DFT results

PET-OMat-S (machine-learned potential) run on orthorhombic intermetallic Ta7Mo (Cmmm, no. 65), (010) biaxial strain, ε∥ = -2.4%, ε⊥ = 0 finished: energy relative to the unstrained cell = 27.76 meV/atom, mean in-plane stress, positive in tension = -10.95 GPa
HSEsol run on MgCdPt2In2 (P-4m2), +2% biaxial strain in the (001) plane (remark: doubtful) finished: energy relative to the unstrained cell = 4.933 meV/atom
SCAN run on ZB GaAs, +4.5% [001] uniaxial strain finished: energy relative to the unstrained cell = 13.22 meV/atom, uniaxial stress, positive in tension = 4.150 GPa
r2SCAN run on orthorhombic Cd2HgZnSe3S (Pmm2, no. 25), (001) plane strained biaxially by +2.4% finished: energy relative to the unstrained cell = 4.429 meV/atom, mean in-plane stress, positive in tension = 1.094 GPa
r2SCAN run on rutile GeO2 (P42/mnm), +1.6% uniaxial strain along [001] finished: energy relative to the unstrained cell = 3.065 meV/atom, uniaxial stress, positive in tension = 7.015 GPa
MACE-MPA-0 (machine-learned potential) run on rhombohedral intermetallic Ta4W (R-3m, no. 166), -1.5% [11-20] uniaxial strain finished: energy relative to the unstrained cell = 1.951 meV/atom, uniaxial stress, positive in tension = -2.345 GPa
SevenNet-l3i5 (machine-learned potential) run on MgSc2GeO6 (P-3m1), -1.6% biaxial strain in the (0001) plane finished: energy relative to the unstrained cell = 4.668 meV/atom, mean in-plane stress, positive in tension = -3.736 GPa
rigid-ion Morse (force field) run on orthorhombic barium titanium oxide (Ba3Ti2O7) (Fmm2, no. 42), -1.5% [010] uniaxial strain (remark: doubtful) finished: energy relative to the unstrained cell = 1.364 meV/atom, uniaxial stress, positive in tension = -2.095 GPa